First-principles data

At the RPBE-D3//r²SCAN+rVV10 level, SiH2I2/Si(100)-(2×1)-Cl (one Cl bonded to each dimer atom) (coverage 0.85 per nm², intact) (remark: not checked against measurements; at best metastable, as a reacted form is lower in r2SCAN+rVV10) shows an adsorption energy, defined as E(adsorbate/surface) − E(surface) − E(free adsorbate) of -0.31 eV.
According to HSE06 on r²SCAN geometries, an O atom (bonded to 1 In and 3 Zn; 3.13 Å from the defect) at interstitial H (charge +1; as a hydroxyl; nearest metals Zn at 2.6 Å, In at 2.6 Å, In at 2.8 Å, Zn at 2.8 Å and Ga at 3.0 Å) in amorphous In-Ga-Zn-O (In:Ga:Zn = 1:1:2) (remark: such values missed their lab check; a learned potential made the glass; the sign means little, as η is near 1) has a ¹⁷O quadrupole coupling constant (C_Q) of -0.99 MHz.
At the DFT-r2SCAN level, an O atom (bonded to 2 In and 1 Zn; 3.50 Å from the defect) at an O vacancy (charge 0; the missing O was bonded to 2 In and 1 Ga; nearest metals Ga at 1.2 Å, In at 1.8 Å, In at 2.6 Å, Ga at 3.3 Å and Zn at 3.6 Å) in amorphous InGaZnO4 of low density (5.53 g/cm³) (remark: not checked against measurements; a learned potential made the glass; with the core hole its sign may differ) shows a ΔEB(O 1s, initial state) with respect to the pristine-film O average of -0.84 eV and an initial-state O 1s core-level shift (CLS) from the same atom's binding energy in the pristine structure of -0.27 eV.
At the HSE06 + a hydrogenic model with r²SCAN's band mass level, Gd on Cd's site in wurtzite CdSe in P63mc (remark: spin-orbit coupling matters here, and is left out; this method missed its lab check; 4f levels left out) shows an ε(0/+) − Ev of 1.57 eV and a donor ionization energy (0/+) of 0.02 eV.
At the DFT-r2SCAN level, the self-trapped-hole peroxide state (q = +2) in a-In-Ga-Zn-O with In:Ga:Zn = 4:2:3 (charge +2, as a peroxide ion, with O bonded to Zn at 1.96 Å, In at 2.17 Å, and O bonded to Ga at 1.91 Å, Zn at 2.08 Å) (remark: a learned potential made the glass; the holes would rather be in the valence band) shows a d_O–O of 1.486 Å, a maximum harmonic wavenumber ν̃_max of the defect atoms, host held fixed of 871 cm-1 and an average Bader charge of those O atoms of -0.71 e.
According to HSE06-D3(BJ)//r²SCAN+rVV10, the reaction O-H* + SiMe3(NMe2) → O-SiMe3* + HNMe2 (first ligand exchange) on hydroxylated wurtzite ZnO(0001), OH_br density = 5.6 nm⁻² (br = bridging) (1.08 nm² cell) (remark: not checked against measurements; the polar slab has an unscreened field) has an overall reaction energy, from separated reactants to separated products of -1.12 eV, a product-complex energy relative to the separated reactants (products adsorbed, not yet desorbed) of -1.59 eV and a desorption energy of the gaseous product of 0.47 eV.
At the harmonic transition-state theory on r²SCAN+rVV10//rev-vdW-DF2 level, the reaction Ru(C2H5)Cp(CO)2* → Ru(C2H5)Cp(CO)* + CO* on Ru(0001) precovered with 10.1 H per nm² (1.59 nm² cell) (remark: the same calculation in rev-vdW-DF2 missed its lab check on clean surfaces' barriers; the search may have missed a lower arrangement of the layer; may be too fast, as any rise to the separated fragments isn't counted) shows a log10 kf(200 °C) in s⁻¹ of 10.9, a log10 kf(300 °C) in s⁻¹ of 11.2, a log10 kf(400 °C) in s⁻¹ of 11.4 and a log10(reaction probability per collision from the gas) at 300 °C, site blocking by the layer ignored of 0.0.
According to ωB97M-V//r²SCAN+rVV10, EtOH adsorbed on hydroxylated α-Al2O3(0001), with 15.3 bridging OH per nm² (coverage 0.73 per nm², intact) (remark: not checked against measurements) has an adsorption energy, defined as E(adsorbate/surface) − E(surface) − E(free adsorbate) of -0.74 eV.
At the LAK on r²SCAN geometries level, an In atom (bonded to 5 O; to 6 O without the defect; 3.95 Å from the defect) at interstitial H (charge -1; as a hydroxyl; nearest metals Ga at 2.4 Å, Ga at 2.4 Å, Ga at 2.6 Å, In at 2.9 Å and In at 3.1 Å) in amorphous InGaO_x (In/Ga = 1/1) (remark: such values missed their lab check, which had only other elements; a learned potential made the glass; it may ionize in a larger cell; metals trap two of the electrons, and in HSE06 such forms are almost never as stable as charge +1; includes a lasting rearrangement of the glass) shows a ¹¹⁵In quadrupole coupling C_Q (eQV_zz/h) of -298 MHz.
According to PBE0-D3(BJ)//ωB97X-D3(BJ), the gas-phase dissociative ionization e⁻ + MoCl3(OMe) → MoCl2(OMe) + Cl⁺ + 2 e⁻ (remark: not checked against measurements) has a thermochemical reaction threshold ΔE(0 K) of 16.37 eV.
According to rev-vdW-DF2, Ti(OMe)4 adsorbed on bare Ir(111) (coverage 0.98 per nm², intact) has a shortest interfacial Ti-Ir bond, adsorbate Ti to substrate Ir of 2.45 Å.
At the DFT-r2SCAN level, the Os_Hf defect in monoclinic HfO2 (in its lowest form at each charge) (remark: not checked against measurements) shows a relaxation volume of the defect with charge +1, electron chemical potential at the VBM of -1.6 Å3 and a ΔV_rel (q = +1, EF = EC) of -0.7 Å3.
According to rev-vdW-DF2, *Al(N(CH3)2)2F → *Al(N(CH3)2)2 + *F on γ-TiAl(110) (Al-terminated) has an Al–F distance in the transition state, breaking bond of 3.23 Å, a TS imaginary mode frequency with a frozen slab (absolute value) of 112 cm-1, a net QTAIM charge on the adsorbate in the transition state of -1.71 e and a ZPE difference between transition state and initial state of -0.03 eV.
At the r²SCAN+rVV10 level, wurtzite AlN with Lu on 33.3% of the cation sites ((0001) film at -2% biaxial strain, one quasi-random Al32Lu16N48 cell) (remark: not checked against measurements) shows a lattice parameter a of 3.245 Å and a lattice constant c of 5.221 Å.
According to transition-state theory on rev-vdW-DF2//r²SCAN+rVV10, the reaction AlMe2(OiPr) → AlMe2* + OiPr* (AlMe2(OiPr) = isopropoxodimethylaluminium) on bare Mo(110) (1.12 nm² cell, gas at 10 Pa) (remark: this method missed its lab check on sticking probabilities; a lower path may exist; other bonds change too; the product can fall back, so it assumes a further step that takes 1 s; with estimated vibrations) has a log10 of the net rate per site in s⁻¹ at 150 °C, ignoring competing reactions of 0.1, a log10 of the net rate per site in s⁻¹ at 250 °C, ignoring competing reactions of 0.0, a log10 of the net rate per site in s⁻¹ at 350 °C, ignoring competing reactions of 0.0 and a log10 of the net rate per site in s⁻¹ at 450 °C, ignoring competing reactions of 0.0.
At the scalar-relativistic MP2 level, the isolated neutral N–Cs diatomic system (lowest electronic state found, relative to the separate atoms) (remark: not checked against measurements) shows an interaction energy ΔE_int at 0.5 Å of 789.7 eV, an interaction energy ΔE_int at 0.6 Å of 453.8 eV, an interaction energy ΔE_int at 0.7 Å of 277.5 eV, an interaction energy ΔE_int at 0.8 Å of 176.2 eV, an interaction energy ΔE_int at 0.9 Å of 112.0 eV and an interaction energy ΔE_int at 1 Å of 69.69 eV.
At the r²SCAN with HSE06 band edges level, the Ru_C defect in 4H-CSi (on the 2a site with 4 Si neighbours at a mean 1.89 Å) (remark: such peaks were too low in GaN) shows a peak photon energy emitted if electron capture by the +1 charge state is radiative of 1.57 eV.
At the r²SCAN+rVV10 level, the reaction O-H* + Ru(tmm)(CO)3 → O-Ru(CO)3(tmm·H)* (Ru(tmm)(CO)3 = tricarbonyl(trimethylenemethane)ruthenium) at a full inhibitor layer of (dimethylamino)trimethylsilane (bound by SiMe3(NMe2) + H* → SiC3H9* + C2H7N; 2.8 per nm²), less one molecule per cell, on Cu2O(100) slab with 5.6 bridge-bonded OH per nm² (native Cu oxide model) (1.43 nm² cell) shows a reacting H-C distance at the transition state of 1.43 Å, a reacting Ru-O distance at the transition state of 2.26 Å, a reacting O-H distance at the transition state of 1.17 Å and a reacting Ru-C distance at the transition state of 3.21 Å.
According to harmonic transition-state theory on rev-vdW-DF2, the reaction SiN* → N* + Si* on Si-terminated Mo3Si(110) (remark: this method missed its lab check on barriers) has a log10 kf(200 °C) in s⁻¹ of 4.9, a log10 kf(300 °C) in s⁻¹ of 6.3, a log10 kf(400 °C) in s⁻¹ of 7.3 and a log10 of the reverse rate constant in s⁻¹ at 300 °C, per site at unit coverages of 9.4.
According to HSE06 ΔSCF on r²SCAN+rVV10 geometries, an O atom (bonded to 2 Si of the surface) of reacted N2O (split into N2 (with no bond to the surface) and O (on Si)) on Si0.5Ge0.5(100)-(2×1), with one H on each dimer atom (coverage 0.82 per nm²) (remark: not checked against measurements; one random arrangement of the alloy; other products may be lower) has an O 1s core-level shift with respect to N-bound O in gaseous N2O of -5.94 eV.
At the BEEF-vdW on rev-vdW-DF2 geometries level, an ordered monolayer of the thiol C18H38S (R-SH → RS* + ½ H2, R = octadecyl) on bare Cu(100) surface (5.26 molecules per nm², 2 per cell) (remark: not checked against measurements; without the metal adatoms that real thiolates bind) shows a reaction energy per molecule relative to the uncoated surface and gas-phase molecules (negative = favorable) of -1.94 eV.
According to CCSD(T)//ωB97X-D3(BJ), the gas-phase ion-pair formation e⁻ + WH2F → WHF⁺ + H⁻ + e⁻ (remark: not checked against measurements) has a thermochemical reaction threshold ΔE(0 K) of 10.59 eV.
At the ωB97X-D3(BJ) level, gaseous Zn(SH) (name: (sulfanyl)zinc) shows a Hirshfeld partial charge on zinc of 0.26 e, a net Hirshfeld charge on the hydrosulfide ligand of -0.26 e, a spin population (Hirshfeld) of the zinc atom of 0.80 and a Hirshfeld spin population on the sulfanyl ligand of 0.20.
According to ωB97X-D3(BJ), the reactant complex (Ru(C6H6) + Si(OH)4 → RuH(OSi(OH)3)(C6H6), gas phase) (triplet; second reactant: a molecular model of a silanol, in a model with no Si-H; surface modeled: silica) has a d(H–O) for the bond broken by the reaction of 0.96 Å, a MBO(H–O) for the bond broken during the reaction of 0.93, a ruthenium–hydrogen distance for the bond that the reaction forms of 2.80 Å, a Ru-H Mayer bond order (bond formed by the reaction) of 0.00, a ruthenium–oxygen distance for the bond that the reaction forms of 2.28 Å and a Ru-O Mayer bond order (bond formed by the reaction) of 0.21.